Calculated properties

CoSbS in Pbca, N on S's site | r2SCAN with HSE06 band edges | zero phonon line (electron capture at charge 0) 0.54 eV | relaxation energy (electron capture at charge 0) 0.31 eV | mean phonon energy (electron capture at charge 0) 31 meV | lower bound on the Huang Rhys factor (electron capture at charge 0) 10.0 | classical barrier to nonradiative capture (electron capture at charge 0) 0.04 eV
LiVO2(TeO3) in P212121, vanadium-site vacancy (v_V) | r2SCAN with HSE06 band edges | zero phonon line (electron capture at charge -2) 2.31 eV | relaxation energy (electron capture at charge -2) 1.43 eV | mean phonon energy (electron capture at charge -2) 49 meV | lower bound on the Huang Rhys factor (electron capture at charge -2) 29.0 | classical barrier to nonradiative capture (electron capture at charge -2) 0.14 eV | emission peak if radiative (electron capture at charge -2) 0.88 eV
distrontium divanadate(010) slab in C2/m, outermost layer Sr, subsurface 2 O | r2SCAN meta-GGA | outer atoms move out from slab middle (Sr) -0.29 Å
zinc-blende InP in F-43m, Si on P's site | r2SCAN+rVV10 with HSE06 band edges | transition level above valence band (0/-1) 0.19 eV | transition level below conduction band (0/-1) 1.22 eV; vs experiment: InP (F-43m): defect level above the valence band 0.03 eV (for Si, acceptor)